DFT results

r2SCAN meta-GGA gives an O atom (bonded to 1 In and 4 Zn; 3.52 Å from the defect) at an O vacancy (charge 0; the missing O was bonded to 2 In and 1 Zn; nearest metals Zn at 1.6 Å, In at 1.9 Å, In at 1.9 Å, Ga at 3.3 Å and Zn at 3.6 Å) in amorphous InGaZnO4 quenched at 3 K/ps (remark: such values missed their lab check; a learned potential made the glass) a quadrupole coupling C_Q of ¹⁷O of -2.47 MHz and a field-gradient asymmetry η of 0.81.
transition-state theory on optB88-vdW//r²SCAN+rVV10 predicts that H2 adsorbed on methylated amorphous SiO2 (a model of SiOCH), with 2.8 Si-CH3 and 1.4 OH per nm², carrying the product of O-H* + Ru(cymene)(chd) → O-Ru(cymene)(chd·H)* (1.45 nm² cell) (remark: not checked against measurements; one patch of a glass that a learned potential made; the slab may have a lower form) has a Arrhenius activation energy of molecular desorption (250 °C) of 0.02 eV, a log10 of the rate constant of molecular desorption in s⁻¹ (150 °C) of 12.6, a log10 of the rate constant of molecular desorption in s⁻¹ (250 °C) of 12.7, a log10 of the rate constant of molecular desorption in s⁻¹ (350 °C) of 12.7 and a log10 of the rate constant of molecular desorption in s⁻¹ (450 °C) of 12.7.
r²SCAN on r²SCAN+rVV10 geometries gives a C atom (bonded to H and 2 O) of intact adsorbed HCOOH on hydroxyl-covered monoclinic HfO2(-111) with OH densities of 2.3 nm⁻² (terminal) and 2.3 nm⁻² (bridging) (coverage 0.76 per nm²) (remark: at best metastable, as a reacted form is lower) a Bader charge of C (ground state) of 1.70 e.
PBEsol ΔSCF on r²SCAN+rVV10 geometries gives a C atom (bonded to 2 N, and to Ru of the surface) of intact adsorbed 1,3-dimethylimidazol-2-ylidene on ruthenium (0001) bearing a complete H adlayer in the fcc positions (coverage 0.99 per nm²) (remark: not checked against measurements; at best metastable, as a reacted form is lower) a core-level C 1s binding-energy shift (relative to C bonded to 2 N in gaseous IMe, after adding the adsorbate-free surface's work function) of 0.94 eV.